At the r2SCAN+U level, V2W2O11 (P-1, no. 2) (spin polarization neglected) shows a density of 5.50 g/cc.
At the r2SCAN level, Ba2PdO2F2 (I4/mmm, no. 139) shows a density of 6.18 g/cc, a formation energy with respect to competing phases of 66 meV atom⁻¹, a cohesive energy (E_coh) of 5.00 eV per atom and a density of states at the Fermi level of 0.36 per eV per atom.
According to r2SCAN, NiCuBe6 (Fm-3m, no. 225) has a density of 4.26 g/cc, a formation energy with respect to competing phases of 72 meV atom⁻¹, a cohesive energy (E_coh) of 4.07 eV per atom and a density of states at the Fermi level of 0.25 per eV per atom.
According to r2SCAN, NaPtHg (F-43m, no. 216) has a density of 10.29 g/cc, a formation energy with respect to competing phases of 283 meV atom⁻¹, a cohesive energy (E_coh) of 2.48 eV per atom and a density of states at the Fermi level of 0.26 per eV per atom.
At the r2SCAN level, BiSbTe2Se (R3m, no. 160) shows a density of 6.61 g/cc, a formation energy with respect to competing phases of 1 meV atom⁻¹ and a cohesive energy (E_coh) of 2.64 eV per atom.
At the r2SCAN level, PbV2O7 (Pa-3) shows a density of 3.88 g/cc, a formation energy with respect to competing phases of 76 meV atom⁻¹ and a cohesive energy (E_coh) of 5.20 eV per atom.
According to vdW-DF3-opt2, BeRe2O8 (C2/m) has a density of 5.55 g/cc.
At the r2SCAN level, HfZr2TiPt4 (Cm) shows a density of 13.48 g/cc, a formation energy with respect to competing phases of 21 meV atom⁻¹, a cohesive energy (E_coh) of 6.78 eV per atom and a density of states at the Fermi level of 0.44 per eV per atom.
According to r2SCAN+D4, Zr4N4SeBr2 (R-3m, no. 166) has a density of 5.77 g/cc and a formation energy with respect to competing phases of 6 meV atom⁻¹.
According to r2SCAN, Li6Cr3Be2Si6F6 (I4/mmm, no. 139) has a density of 3.61 g/cc and a cohesive energy (E_coh) of 4.25 eV per atom.
At the HSE06 level, WOs2Zn (Fm-3m, no. 225) shows a density of 18.31 g/cc.
At the r2SCAN+U level, BiNi2ScO6 (R3, no. 146) shows a density of 6.83 g/cc and a formation energy with respect to competing phases of 7 meV atom⁻¹.